## YPt2GaSi (P4/nmm), (100) surface, 6.2 Å film
PBEsol results
vacuum work function: 4.2 eV

## NO$_2$SrTa (P4mm)
HSE06 results
computed largest eigenvalue gap in the neighborhood of the Fermi level: 2.407 eV
computed energy of the lowest unoccupied state relative to the highest occupied state: 2.407 eV
measured: NO2SrTa (I4/mcm): band gap = 2.1 eV

## MnBiS2Cl (Pnma), neutral Bi-on-Mn antisite, 40-atom cell, from the pure elements
MACE-MPA-0 (machine-learned potential) results
remark: not the ground state
ΔE$_f$: 0.9 eV

## Bi$_2$SbSe$_3$ (P$\bar{3}$m1), neutral bismuth self-interstitial, 36 atoms per supercell
r²SCAN+D3(BJ) results
remark: doubtful: the result may have an error that comes from the set-up or the analysis
displacement d$_{max}$ of the most displaced host atom: 2.392 Å

## Al$_2$In$_6$P$_7$Sb (R3m)
r²SCAN+D3(BJ)-ATM results
computed energy of the lowest unoccupied state relative to the highest occupied state: 0.000 eV

## hafnium zirconium titanium nitride Hf$_2$ZrTiN$_4$ (P3m1), substitutional carbon on the nitrogen site (next to 6 Hf), on 1 of 16 sublattice sites
LDA results
mean density of states in a window of roughly ±0.4 eV centred on E$_F$: 0.287 states/eV per atom

## MoIr$_2$Al intermetallic (P4/mmm), substitutional silver on the iridium site, on 1 of 16 sublattice sites
r²SCAN+SOC results
mean density of states in a window of roughly ±0.4 eV centred on E$_F$: 0.381 states/eV per atom

## GeSnTe$_2$ (Fdd2), neutral tin antisite on the germanium site, 32 atoms per supercell
r2SCAN results
mean outward NN displacement Δr around the defect: 0.072 Å
displacement d$_{max}$ of the most displaced host atom: 0.115 Å

## Br$_2$CsI (R$\bar{3}$m)
HSE06 results
computed bandgap energy: 3.0 eV

## GeSi$_2$Ti$_3$Zr$_3$ (P31m), substitutional tantalum on the titanium site, on 1 of 9 sublattice sites
optPBE-vdW results
mean density of states in a window of roughly ±0.4 eV centred on E$_F$: 0.730 states/eV per atom

## Sc$_4$PdNi$_3$ intermetallic (R$\bar{3}$m), (10$\bar{1}$0) facet, 5.2 Å thick
r²SCAN+rVV10 results
vacuum work function: 3.4 eV

## barium strontium oxide BaSr$_3$O$_4$ (Pm$\bar{3}$m), substitutional arsenic on the oxygen site (next to 6 Sr), on 1 of 16 sublattice sites
PBEsol results
ΔE$_{sub}$: 5.9 eV